Simulation summary

With GGA-PBEsol, we obtain for NaLaAuSb (space group F-43m, #216) (in the NaLaAuBi lattice) (remark: without LO-TO splitting) a highest zone-center phonon frequency of 156 cm⁻¹.

With TM, we obtain for Au3InSnBi (space group R3, #146) (remark: doubtful: it includes the strain energy of another functional's geometry) a formation energy of -0.03 eV per atom.

With EAM (force field), we obtain for Ta3Al2 (space group P4/mbm) a bulk modulus of 166 GPa.

Calculations on InSnSb (space group P6_3mc, #186) with DFT-LDA yield a theoretical band gap of 0.00 eV.

Calculations on CaCu2SiP (space group I4mm, #107) with GGA-PBEsol yield a lowest optical phonon at the zone centre (negative if imaginary) of 105.5 cm⁻¹, a resistivity from phonons at 300 K (in the basal plane) of 10.27 μΩ cm, a resistivity from phonons at 300 K (along c) of 11.26 μΩ cm, an electron-phonon coupling constant λ of 0.195 and an electrons' mean free path at 300 K of 17.89 nm.

With SevenNet-0 (machine-learned potential), we obtain for Ba3B2Hf3O12 (space group P-62m, #189) an elastic constant C44 of 31.23 GPa, a Poisson's ratio (Hill average) of 0.330, a longitudinal speed of sound in a polycrystal of 5.535 km/s, a transverse speed of sound in a polycrystal of 2.788 km/s and an elastic Debye temperature of 381.2 K.

With DFT-LDA, we obtain for CsHF (space group C2/m, #12) (-1.5% strain applied along the [100] axis) (remark: doubtful: it relaxed to a cell whose proportions differ from the given one's by over 8%) an energy relative to the unstrained cell of 0.868 meV/atom and a uniaxial stress, positive in tension of -0.951 GPa.

Calculations on Ge5S2Se2Te (space group R3m, #160) with SG4 (remark: doubtful: it includes the strain energy of another functional's geometry) yield a formation energy of -0.21 eV per atom.

With HSE, we obtain for BaLaTi2O6 (space group P4/mmm, #123) a formation energy of -3.31 eV per atom.

With MS0, we obtain for MnIrPtAl (space group F-43m, #216) a density of states within about 0.2 eV of the Fermi level of 0.476 states/eV per atom, a mean Fermi velocity of 4.400 10⁵ m/s, a spin polarisation near the Fermi level of -21.22 % and a largest spin moment on one atom of 3.891 μB.

Calculations on Cs2LiAuF6 (space group I4/mmm, #139) ([110]–[001] shear strain: +4.5%) with r2SCAN+D3(BJ) yield a lowest optical phonon at the zone centre (negative if imaginary) of 61.63 cm⁻¹, a mean electronic relative permittivity of 2.617 and a long-wavelength refractive index (mean over directions) of 1.618.

With SevenNet-0 (machine-learned potential), we obtain for SnN (space group P-62m, #189) a volume of 14.7 Å³ per atom.